Simulation summary

Hf2Rh2Au [P4/mbm], (101) surface, 10.3 Å film / r2SCAN+SOC (remark: doubtful: it includes the strain energy of another functional's geometry) / E_surf: 1.89 J m⁻²
LaPdIn4(110) surface [Cmcm], t_film = 4.4 Å / PBEsol / work function φ: 3.81 eV
Ga3AlP2Sb2 [Pm] / HSE06 / mean atomic volume: 24.3 A^3/atom
ordered Sn0.125Ge0.125Si0.75 [Pmm2], neutral V_Si (site 3 of 6), 32-atom cell, chemical potentials of the pure elements / MACE-MPA-0 (machine-learned potential) / E_f: 1.27 eV
SnGe2STe2 [P3m1], Al substituting for Ge (next to 3 S and 3 Te), 1 in 8 / r²SCAN / ΔE_sub: -0.28 eV
Li2H2Zn2C2SeO7 [Pm], middle pair / HSE06 / computed width of the largest electronic gap close to EF: 2.349 eV / computed E_gap (HOMO-LUMO): 2.349 eV / pair association energy (negative favors association): 0.150 eV
SrPd4Si2 [P42/mnm], (001) surface, 3.8 Å film / PBEsol / computed band gap: 0.00 eV
half-Heusler YbNiSb, neutral Yb_Ni, 24 atoms/cell / PBEsol / spin polarization ratio near the Fermi energy: -15.59 % / highest spin moment of any atom: 0.222 Bohr magnetons